Computed values

At the r2SCAN level, tetragonal PdSi<sub>2</sub>YZn in No. 119 shows a c-axis resistivity scaling figure of merit (ρ<sub>0λ</sub>) of 21.30 10⁻¹⁶ Ω m².

According to TASK, Pb2Cd3S3Te2 in R3m has an effective mass of electrons of 0.40 m_e.

At the HISS+SOC level, cubic CaCd<sub>3</sub>F<sub>8</sub> in No. 221 shows a calculated bandgap energy of 6.9 eV.

According to r2SCAN+SOC, tetragonal Fe<sub>2</sub>PdPt in No. 123 has a magnetic moment of 1.8 μB per atom.

At the HSE06 level, orthorhombic Ag<sub>4</sub>V in No. 69 (remark: doubtful: a missing or small moment may come from starting with too little spin, or none) shows a density of states N(E) averaged over approximately E<sub>F</sub> ± 0.4 eV of 0.555 states/eV per atom.

According to LDA, monoclinic Al<sub>7</sub>Nb in No. 10 has an atomic volume of 16 A^3/atom.

According to r2SCAN, orthorhombic Ge<sub>2</sub>N<sub>4</sub>Si in No. 74 (-2.25% biaxial strain in (001), no Poisson relaxation) has an average distance from each atom to its closest neighbor of 1.863 Å, a smallest first-neighbour distance of silicon of 1.879 Å and a d<sub>max</sub> from Si to its first coordination shell of 1.881 Å.

At the DD-RSH-CAM level, tetragonal GeRb<sub>2</sub>S<sub>4</sub>Zn in No. 121 shows a calculated bandgap energy of 4.9 eV.

According to r2SCAN+D3(BJ), V2MoS5Te in P3m1 has a formation enthalpy of -0.9 eV/atom.

At the rMGGAC level, Hg5S3Te2 in I-4m2 shows a calculated bandgap energy of 0.2 eV.

According to r2SCAN, orthorhombic K<sub>3</sub>LiO<sub>2</sub> in No. 72 has a formation enthalpy of -1.3 eV/atom.

According to PBEsol+SOC, orthorhombic CoNiPdPt in No. 74 has a density of states N(E) averaged over approximately E<sub>F</sub> ± 0.4 eV of 1.423 states/eV per atom, a max. atomic spin moment m<sub>s</sub> of 1.954 Bohr magnetons and a maximum absolute local orbital moment of 0.124 Bohr magnetons.

At the PET-OMAD-S (machine-learned potential) level, KNa2P in Pmmn shows an atomic volume of 28 A^3/atom.

According to PBEsol, monoclinic AlBa<sub>2</sub>In<sub>3</sub>Se<sub>4</sub>Te<sub>4</sub> in No. 6 has an average high-frequency dielectric constant of 7.474 and a long-wavelength index of refraction (isotropic average) of 2.734.

According to PBEsol, monoclinic Cs<sub>2</sub>Li<sub>2</sub>O<sub>4</sub>Pt in No. 12 has a lowest q = 0 optical phonon frequency ν<sub>opt</sub> (minus sign if imaginary) of 50.79 cm^-1.

At the PBEsol+DMFT level, AuBe5-type ZrNi5 in F-43m shows a largest long-lived d-shell local moment in the paramagnetic state of 0.420 Bohr magnetons, a largest instantaneous d-electron local moment of 1.035 Bohr magnetons and a quasiparticle mass enhancement factor m*/m<sub>b</sub> of 1.943.